With PBE+D3, we obtain for the (100) surface of ε-Cu3Sn in Pmmn (6.3 Å film) (remark: doubtful: it includes the strain energy of another functional's geometry) a surface formation energy of 1.4 J m-2.
With PBEsol+D3(BJ), we obtain for a sheet of BiSbSTe2 in R3m (2 layers) (remark: doubtful) a conduction band minimum below the vacuum level of 3.9 eV.